Simulation summary

Ni5Ca6O15 in P2_1, monoclinic was studied in r2SCAN+U, where its one-dimensional rms displacement of Ca atoms at 0 K equals 0.049 Å, its one-dimensional rms displacement of Ni atoms at 0 K equals 0.035 Å and its one-dimensional rms displacement of O atoms at 0 K equals 0.056 Å.
Electrons in KPrO2 in R-3m was studied in HSE06, where its Seebeck coefficient α for a doping density of 1e+18/cm³ at 600 K equals -638 uV/K, its Seebeck coefficient α for a doping density of 1e+19/cm³ at 600 K equals -441 uV/K, its Seebeck coefficient α for a doping density of 1e+20/cm³ at 600 K equals -247 uV/K and its Seebeck coefficient α for a doping density of 1e+21/cm³ at 600 K equals -90 uV/K.
Within r²SCAN, strontium metaborate (SrB2O4) in Pbcn, orthorhombic is found to have a mean onsite force constant of the strontium atoms of 120 N/m, a mean onsite force constant of the boron atoms of 650 N/m and a mean onsite force constant of the oxygen atoms of 395 N/m.
Within r²SCAN, PtLaSbO6 in P312, trigonal (remark: signs depend on the cell's orientation) is found to have a d14 coefficient of 4.9 pC/N and a d22 coefficient of -3.7 pC/N.